{"formula": "AlGa3SnSb2Te", "sg": "Cm", "xc": "r2SCAN+rVV10", "remark": "doubtful: it includes the strain energy of another functional's geometry", "formation energy referenced to the I-42m phases of Ga₄SnSb₂Te and Al₄SnSb₂Te [meV atom⁻¹]": 0.996}